formula & symmetry & functional & remark & result \\
\hline
C13H13BrO3 & Cc, No. 9 & HSE06 hybrid DFT & - & calculated direct band gap 4.98 eV; calculated electronic band gap Eg with SOC included 4.98 eV \\
ZnGeSe2 & R3m, No. 160 & HSE06 hybrid DFT & - & calculated direct band gap 1.72 eV; calculated electronic band gap Eg with SOC included 1.55 eV \\
Sc2(SO4)3 & R-3c, No. 167 & HSE06 hybrid DFT & - & calculated direct band gap 6.60 eV; calculated electronic band gap Eg with SOC included 6.55 eV \\
Ti3W(PO4)6 & R3, No. 146 & HSE06 hybrid DFT & - & calculated direct band gap 3.99 eV; calculated electronic band gap Eg with SOC included 3.86 eV; calculated spin-orbit-corrected direct band-gap energy 3.86 eV \\
ZnMnF5 & P2_1/c, No. 14 & HSE06 hybrid DFT & - & calculated direct band gap 3.92 eV \\
K3PaTe4 & Cmmm, No. 65 & HSE06 hybrid DFT & - & calculated direct band gap 1.85 eV; calculated electronic band gap Eg with SOC included 1.37 eV; calculated spin-orbit-corrected direct band-gap energy 1.68 eV \\
C14H13AgClN5O4 & P2_1/m, No. 11 & HSE06 hybrid DFT & - & calculated direct band gap 2.85 eV; calculated electronic band gap Eg with SOC included 2.82 eV \\
AgMnZrS4 & Imma & r2SCAN meta-GGA & - & calculated direct band gap 0.43 eV \\
K2TbDySe4 & P2/m & r²SCAN+rVV10 & 4f levels left out & calculated direct band gap 2.22 eV \\
Na2PbV2O7 & R32, No. 155 & HSE06 hybrid DFT & - & calculated direct band gap 4.36 eV; calculated electronic band gap Eg with SOC included 4.05 eV; calculated spin-orbit-corrected direct band-gap energy 4.27 eV \\
Ba2CuTaO6 & Fm-3m, No. 225 & HSE06 hybrid DFT & - & calculated direct band gap 2.09 eV; calculated electronic band gap Eg with SOC included 1.97 eV \\
SrLaMnSbO6 & Pc, No. 7 & HSE06 hybrid DFT & - & calculated direct band gap 3.41 eV; calculated electronic band gap Eg with SOC included 3.37 eV \\
K3AuH4 & Pmmn, No. 59 & HSE06 hybrid DFT & - & calculated direct band gap 3.14 eV; calculated electronic band gap Eg with SOC included 2.97 eV; calculated spin-orbit-corrected direct band-gap energy 3.10 eV \\
RbYbCl3 & P63/mmc & HSE06 hybrid DFT & - & calculated direct band gap 2.61 eV; calculated electronic band gap Eg with SOC included 1.98 eV; calculated spin-orbit-corrected direct band-gap energy 1.98 eV \\
Cs3NaRe6(CN)6S8 & Pmna, No. 53 & HSE06 hybrid DFT & - & calculated direct band gap 2.95 eV; calculated electronic band gap Eg with SOC included 2.77 eV; calculated spin-orbit-corrected direct band-gap energy 2.77 eV \\
Fr3H2Cl & P-3m1, No. 164 & r²SCAN+rVV10 & - & calculated direct band gap 2.78 eV; calculated electronic band gap Eg with SOC included 2.63 eV; calculated spin-orbit-corrected direct band-gap energy 2.76 eV \\
CsCu2H3 & Cmcm, No. 63 & HSE06 hybrid DFT & - & calculated direct band gap 2.64 eV; calculated electronic band gap Eg with SOC included 2.63 eV \\
C12H28Cl2CuN4O10 & P-1, No. 2 & HSE06 hybrid DFT & - & calculated direct band gap 4.40 eV \\
Tl3Sc2VS6 & C2/m, No. 12 & HSE06 hybrid DFT & - & calculated direct band gap 1.23 eV; calculated electronic band gap Eg with SOC included 1.00 eV \\
CsTlCeBr6 & P-31c, No. 163 & HSE06 hybrid DFT & - & calculated direct band gap 2.23 eV; calculated electronic band gap Eg with SOC included 2.02 eV; calculated spin-orbit-corrected direct band-gap energy 2.02 eV \\
CaNb2S4 & Pbcm & HSE06 hybrid DFT & - & calculated direct band gap 1.50 eV; calculated electronic band gap Eg with SOC included 1.11 eV \\
Sr3P14 & P2_1/c, No. 14 & HSE06 hybrid DFT & - & calculated direct band gap 2.58 eV; calculated electronic band gap Eg with SOC included 2.53 eV \\
CuGa(SO4)2 & C2/m, No. 12 & HSE06 hybrid DFT & - & calculated direct band gap 3.92 eV; calculated electronic band gap Eg with SOC included 3.72 eV \\
Hg2RuBr8 & P-1, No. 2 & HSE06 hybrid DFT & - & calculated direct band gap 1.30 eV \\
PdTiSe2 & P2_1/c, No. 14 & HSE06 hybrid DFT & - & calculated direct band gap 0.46 eV; calculated electronic band gap Eg with SOC included 0.46 eV; calculated spin-orbit-corrected direct band-gap energy 0.46 eV \\
K2U3O8(TeO3)2 & P-1, No. 2 & HSE06 hybrid DFT & - & calculated direct band gap 3.96 eV; calculated electronic band gap Eg with SOC included 3.53 eV; calculated spin-orbit-corrected direct band-gap energy 3.63 eV \\
C6H9KO8 & P2_1, No. 4 & r²SCAN+rVV10 & - & calculated direct band gap 5.05 eV \\
NaCa2TiCl8 & P2/m, No. 10 & HSE06 hybrid DFT & - & calculated direct band gap 2.89 eV \\
Na3WH8 & I-42m, No. 121 & r2SCAN meta-GGA & - & calculated direct band gap 1.85 eV; calculated electronic band gap Eg with SOC included 1.71 eV \\
Li3Ni2OsO6 & C2/m, No. 12 & r²SCAN+U & - & calculated direct band gap 1.37 eV; calculated electronic band gap Eg with SOC included 1.21 eV \\
C5H10N2O5 & C2/c, No. 15 & HSE06 hybrid DFT & - & calculated direct band gap 6.57 eV; calculated electronic band gap Eg with SOC included 6.57 eV \\
Tl2CuVCl6 & P-3m1, No. 164 & HSE06 hybrid DFT & - & calculated direct band gap 1.76 eV; calculated electronic band gap Eg with SOC included 1.67 eV \\